Calculated properties

RPBE gives one Co adatom on Co(0001) with substitutional Mg at x = 0.25 in the first atomic layer (remark: the added element's arrangement is assumed) a distance to the closest Co atom at the transition state for the easiest surface hop of 2.16 angstrom, an adatom z coordinate at the saddle point of the easiest hop, with the clean surface's topmost atom at z = 0 of 1.11 angstrom, a q_Bader(TS), lowest-barrier hop of -0.38 e and an absolute value of the Hirshfeld-projected spin moment on the adatom, easiest-hop TS of 2.04 Bohr magnetons. r2SCAN with semicore states predicts that an O atom (bonded to 2 In and 1 Zn at 1.97 to 2.15 Å) in a-InGaZnO (In:Ga:Zn = 1:4:1) (defect-free, melt-quenched sample 1) (remark: such values missed their lab check; a learned potential made the glass; the sign means little, as η is near 1) has a ¹⁷O C_Q of -3.89 MHz. HSE06 gives Fe on Al's site in α-Al2O3 (R-3c) (net spin 4 μB at charge +1 and 5 μB at charge 0, in a metastable form at charge +1) a (1+/0) defect level above the top of the valence band of 1.02 eV and a donor ionization energy (1+/0) of 7.09 eV. a mean-field microkinetic model on rev-vdW-DF2 (worse than guessing on published processes) predicts that MoSi2 thermal ALD (Mo((CH3)3CN)2(N(CH3)2)2/purge/SiH3CH3/purge) on tetragonal MoSi2(112) with Si termination (doses: 10 Pa for 2 s then 100 Pa for 10 s, with 5 s purges) (remark: this model missed its lab check; growth from the precursor alone may be false; the model has no sink for the precursor's carbon, so any that stays limits growth; saturation is unsure, as dense layers rebuild the surface; no growth of MoSi2, with solid Si3N4 favoured; that may be false, as this functional puts deposition too far uphill) has a net GPC (Mo, 100 °C) of 0.00 atoms/nm², a net GPC (Si, 100 °C) of 0.00 atoms/nm², a net GPC (Mo, 400 °C) of 0.051 atoms/nm² and a net GPC (Si, 400 °C) of 0.10 atoms/nm². ωB97M-V/SMD//B3LYP-D4 gives Si–Si oxidation by HO2⁻(aq) in silicon modeled as the Si(OH)3-SiH3 cluster (with 2 extra water molecules treated explicitly, 1 mol L⁻¹ etchant, oxidation via a multistep mechanism) (remark: this method missed its lab check) a ΔE_elec of the reactant complex vs. separated reactants of -79.7 kJ mol⁻¹, an electronic energy of the first transition state (Si-O bond formation) relative to the separated reactants of -55.1 kJ mol⁻¹, a ΔE_elec of the intermediate (adduct) vs. separated reactants of -73.8 kJ mol⁻¹, an electronic energy of the second transition state relative to the separated reactants (Si-O forms, Si-Si breaks, O-O breaks and H transfer) of -46.5 kJ/mol and an electronic energy change from the isolated reactants to the product complex of -622.5 kJ mol⁻¹. r2SCAN+rVV10 predicts that an unsupported w-ZnO(11-20) film (P6_3mc, 10 cation layers) (2 H2O(ads) per side per cell, cell area 29 Å²) (remark: not checked against measurements; sensitive to the arrangement of H) has an average bond distance in metal layer 1 counting from the face with the higher vacuum energy of 1.975 angstrom, an average bond distance in metal layer 2 counting from the face with the higher vacuum energy of 1.972 angstrom, an average bond distance in metal layer 3 counting from the face with the higher vacuum energy of 1.970 angstrom, an average bond distance in metal layer 4 counting from the face with the higher vacuum energy of 1.969 angstrom, an average bond distance in metal layer 5 counting from the face with the higher vacuum energy of 1.969 angstrom and an average bond distance in metal layer 6 counting from the face with the higher vacuum energy of 1.969 angstrom. ωB97X-D3(BJ) predicts that gaseous MoH(CO)5 (name: pentacarbonylhydridomolybdenum) has a minimum Hirshfeld spin population on a single CO ligand of -0.01 and a max. Hirshfeld spin population per carbonyl ligand of 0.13. ωB97M-V/C-PCM//B3LYP-D4 predicts that the aqueous cleavage of the Ga-As bond of Ga(OH)2(H2O)-AsH2 (a cluster model of GaAs) by OH⁻ (3 further explicit waters, etchant at 1 mol/L, hydrolysis) (remark: this method missed its lab check; the metal has fewer neighbors than in many solids, so may react far more easily than its film; the metal may hold too few waters; ωB97M-V's barriers on metals are below measured ones) has a Gibbs free energy of activation ΔG‡ at 25 °C for the greatest climb from the reactants or any previously reached minimum of 78.7 kJ mol⁻¹ and a base-10 logarithm of the per-bond Eyring rate in s⁻¹ at 25 °C and an etchant concentration of 1 mol L⁻¹ of -1.0.